W2MoCo3 [Pmm2], (110) surface, film thickness 8.5 Å by DFT (PBEsol) -> average DOS within approximately ±0.2 eV of the Fermi level 1.289 states/eV per atom
Nb2RhAu2 [Immm], neutral Nb-on-Au antisite, supercell size: 35 atoms, reference: pure elements by r2SCAN meta-GGA -> E_f 0.52 eV
delafossite CuAlO2 [R-3m], Sb substituting for Cu, 1 in 13 by DFT (PBEsol) -> substitution energy E_sub 1.10 eV
YPd6Zn5 [Cmmm], (010) surface, film thickness 12.3 Å by r2SCAN meta-GGA -> γ_surf 1.49 J/m2
LaCuGa3 [I4mm], (100) surface, film thickness 6.4 Å by r2SCAN meta-GGA -> γ_surf 1.18 J/m2
NbAu4 [R-3m], (10-11) surface, film thickness 10.0 Å by PBEsol+DMFT -> largest lasting magnetic moment of any d shell in the paramagnetic regime 0.097 Bohr magnetons, maximum short-time (τ = 0) d-shell moment 1.769 Bohr magnetons, m*/m_band 1.065
Au3Ag2 [P4/m], (110) surface, film thickness 4.5 Å by r2SCAN meta-GGA -> electron work function 4.61 eV
Ta2Nb2Se3S3 [Pm] by r2SCAN meta-GGA -> mass density 7.556 g/cm3, mean nearest-neighbour distance 2.491 angstrom, length of lattice vector a 6.431 angstrom, unit-cell edge length b 3.395 angstrom, c 9.150 angstrom, conventional-cell β 104.3 deg
RbUCuS3 [Cmcm], Zn dopant on a Cu site, 1 out of 6 by DFT (PBEsol) -> length of lattice vector a 3.905 angstrom, unit-cell edge length b 14.51 angstrom, c 10.16 angstrom, doped-site bond distance d_avg, averaged over the 4 nearest neighbours 2.341 angstrom, change in average atomic volume 0.923 %
V2PdAgS4 [P-3m1] by PET-OMat-S (machine-learned potential) -> lowest q = 0 optical phonon frequency ν_opt (minus sign if imaginary) 37.78 1/cm
V4C3 [R-3m] by r2SCAN+D3(BJ)-ATM -> V/N 9.6 A^3/atom
ordered Zr0.5Ti0.5As [P-3m1], (11-20) surface, film thickness 7.4 Å by r2SCAN meta-GGA -> average DOS within approximately ±0.2 eV of the Fermi level 0.698 states/eV per atom